Calculated properties

In3Al2GaZn3O12 [Cm] was studied in PBE (remark: doubtful: it includes the strain energy of another functional's geometry), where its InGaZnO4–InAlZnO4 mixing energy (R3m endmembers as reference) equals -3.767 meV/atom.